Simulation summary

amorphous phase of In-Ga-Zn-O with 2:1:3 cation stoichiometry, O atom (bonded to 1 In and 3 Zn; to 1 In and 2 Zn without the defect; 2.76 Å from the defect) at an O vacancy holding one H (charge +1; as H on metal; the missing O was bonded to 1 In, 1 Ga and 2 Zn; nearest metals Zn at 1.8 Å, Zn at 1.9 Å, In at 2.2 Å, Ga at 2.3 Å and Zn at 3.4 Å) by DFT (r2SCAN) (remark: such values missed their lab check; a learned potential made the glass) => ¹⁷O quadrupolar coupling constant C_Q 3.91 MHz, quadrupolar asymmetry 0.09
Ga-Zn-O in the amorphous phase (Ga:Zn at. ratio 1:1), O atom (of a hydroxyl; neighbours Ga at 2.02 Å (which has 6 O), Zn at 2.11 Å (3 O), Zn at 2.12 Å (4 O); H at 0.983 Å; 0.98 Å from the defect) at interstitial H (charge -1; as a hydroxyl; nearest metals Zn at 2.2 Å, Zn at 2.3 Å, Ga at 2.4 Å, Ga at 2.5 Å and Zn at 2.6 Å) by HSE06 on r²SCAN geometries (remark: such values missed their lab check; a learned potential made the glass; metals trap two of the electrons; includes a lasting rearrangement of the glass; the sign means little, as η is near 1) => ¹⁷O quadrupolar coupling constant C_Q 5.14 MHz, quadrupolar asymmetry 0.84
amorphous phase of In-Ga-Zn-O with 3:2:1 cation stoichiometry, O atom (bonded to 1 In, 2 Ga and 1 Zn at 1.91 to 2.30 Å), quenched sample no. 5, free of defects by HSE06 on r²SCAN geometries (remark: such values missed their lab check; a learned potential made the glass; the sign means little, as η is near 1) => ¹⁷O quadrupolar coupling constant C_Q -3.70 MHz
amorphous Ga-Zn oxide (Ga:Zn = 2:1), O atom (bonded to 2 Ga and 2 Zn at 1.88 to 2.37 Å), defect-free, quenched sample 5 by HSE06 on r²SCAN geometries (remark: such values missed their lab check; a learned potential made the glass) => ¹⁷O quadrupolar coupling constant C_Q 6.10 MHz
In-Zn-O in the amorphous phase (In:Zn at. ratio 5:1), O atom (bonded to 3 In and 1 Zn; 3.47 Å from the defect) at two interstitial H from a split H2 (charge 0; as one H on metal and a hydroxyl; the metals nearest to either H are In at 1.8 Å, Zn at 2.3 Å, Zn at 2.4 Å, In at 2.8 Å and In at 2.8 Å) by LAK on r²SCAN geometries (remark: such values missed their lab check; a learned potential made the glass; the sign means little, as η is near 1) => ¹⁷O quadrupolar coupling constant C_Q -1.28 MHz
In$_{2}$O$_{3}$ with an amorphous structure, O atom (bonded to 4 In; 2.87 Å from the defect) at interstitial H (charge +1; as a hydroxyl; nearest metals In at 2.5 Å, In at 2.6 Å, In at 2.7 Å, In at 2.8 Å and In at 2.9 Å) by HSE06 on r²SCAN geometries (remark: such values missed their lab check; a learned potential made the glass) => ¹⁷O quadrupolar coupling constant C_Q -3.02 MHz
amorphous In-Ga-Zn oxide (In:Ga:Zn = 2:3:1), O atom (bonded to 1 In, 1 Ga and 2 Zn at 1.84 to 2.19 Å), defect-free, quenched sample 7 by HSE06 on r²SCAN geometries (remark: such values missed their lab check; a learned potential made the glass) => ¹⁷O quadrupolar coupling constant C_Q -5.06 MHz
amorphous In-Ga oxide (In:Ga = 2:1), O atom (bonded to 2 In and 1 Ga; to 3 In without the defect; 2.10 Å from the defect) at an O vacancy (charge 0; the missing O was bonded to 2 In and 1 Ga; nearest metals In at 1.7 Å, In at 1.9 Å, Ga at 2.0 Å, In at 3.6 Å and In at 3.8 Å) by DFT (r2SCAN) (remark: such values missed their lab check; a learned potential made the glass) => ¹⁷O quadrupolar coupling constant C_Q 3.87 MHz, quadrupolar asymmetry 0.62
amorphous phase of In-Ga-Zn-O with 1:4:1 cation stoichiometry, O atom (bonded to 1 In and 2 Ga; 3.90 Å from the defect) at interstitial H (charge -1; as H on metal; nearest metals Zn at 1.6 Å, Ga at 1.8 Å, Ga at 2.4 Å, Ga at 2.8 Å and Ga at 2.9 Å) by HSE06 on r²SCAN geometries (remark: such values missed their lab check; a learned potential made the glass; usually not the lowest form at this charge; includes a lasting rearrangement of the glass) => ¹⁷O quadrupolar coupling constant C_Q 4.74 MHz
In-Ga-O in the amorphous phase (In:Ga at. ratio 1:5), O atom (bonded to 1 In and 2 Ga; 3.72 Å from the defect) at interstitial H (charge -1; as a hydroxyl; nearest metals Ga at 2.5 Å, Ga at 2.6 Å, Ga at 2.8 Å, Ga at 3.0 Å and Ga at 3.2 Å) by DFT (r2SCAN) (remark: such values missed their lab check; a learned potential made the glass; metals trap two of the electrons, and in HSE06 such forms are almost never as stable as charge +1; includes a lasting rearrangement of the glass) => ¹⁷O quadrupolar coupling constant C_Q 5.68 MHz, quadrupolar asymmetry 0.86
amorphous In-Ga-Zn oxide (In:Ga:Zn = 4:1:1), O atom (bonded to 4 In; 3.85 Å from the defect) at interstitial H (charge +1; as a hydroxyl; nearest metals Zn at 2.5 Å, In at 2.6 Å, In at 2.6 Å, In at 3.3 Å and Zn at 3.4 Å) by HSE06 on r²SCAN geometries (remark: such values missed their lab check; a learned potential made the glass) => ¹⁷O quadrupolar coupling constant C_Q -3.24 MHz
Ga-Zn-O in the amorphous phase (Ga:Zn at. ratio 1:2), O atom (bonded to 1 Ga and 2 Zn at 1.85 to 1.93 Å), quenched sample no. 7, free of defects by HSE06 on r²SCAN geometries (remark: such values missed their lab check; a learned potential made the glass) => ¹⁷O quadrupolar coupling constant C_Q 4.93 MHz